DFT results

compound; symmetry; functional; result
Th2CBr3; C2/m; r²SCAN+rVV10; "field gradient Vzz (C) 0.46 ×10²¹ V/m²; field gradient's asymmetry (C) 0.91"
Y4GaGe3; Pmm2; r2SCAN; "field gradient Vzz (Ga) -6.13 ×10²¹ V/m²; field gradient's asymmetry (Ga) 0.68; quadrupole coupling size (Ga) 25.4 MHz; highest NQR line (Ga) 13.6 MHz"
BaCu4Al2; I4/mcm; r2SCAN; "field gradient Vzz (Ba) 23.7 ×10²¹ V/m²; field gradient's asymmetry (Ba) 0.00; quadrupole coupling size (Ba) 135 MHz; highest NQR line (Ba) 67.5 MHz; field gradient Vzz (Cu) -2.68 ×10²¹ V/m²; field gradient's asymmetry (Cu) 0.35"
Rb2Y2Te3S; P3m1; r²SCAN+rVV10; "field gradient Vzz (S) -1.69 ×10²¹ V/m²; field gradient's asymmetry (S) 0.00; quadrupole coupling size (S) 2.83 MHz; highest NQR line (S) 1.42 MHz"